Computed values

| compound | space group | system | theory | result |
|---|---|---|---|---|
| As3AuCa2Zn2 | P6_3/mmc, No. 194 | phosphorus substitutional on arsenic (3-fold site), on 1 of 18 sublattice sites | MACE-MPA-0 (machine-learned potential) | substitution energy -0.10 eV |
| gadolinium orthovanadate(100) surface | I4_1/amd, No. 141 | film thickness 3.6 Å | DFT (PBEsol) | magnetic moment 1.17 μB per atom |
| FeIrB | Fdd2 | (100) surface, 8.4 Å film | r²SCAN+rVV10 | magnetic moment 0.99 μB per atom |
| CdCu2GeS3Te | Cm, No. 8 | palladium substitutional on copper, on 1 of 8 sublattice sites | DFT (r2SCAN) | substitution energy 0.71 eV |
| CsBiSSe | R3m | - | DFT (PBEsol) | bulk modulus 38 GPa |
| Ga3Sr2(001) surface | Cmcm, No. 63 | film thickness 8.6 Å | DFT (r2SCAN) | mean distance to the nearest neighbour 2.810 Å; distance between the film's outermost nuclei 6.607 Å; shortest distance between two atoms 2.438 Å |
| titanium(IV) telluride | R-3m, No. 166 | 2D sheet, number of layers: 1 | HSE06+D3(BJ) | density of states within about 0.2 eV of the Fermi level 0.312 states/eV per atom |
| Hf2Sb3Sn | P-4m2, No. 115 | - | DFT (r2SCAN) | density of states within about 0.4 eV of the Fermi level 0.330 states/eV per atom |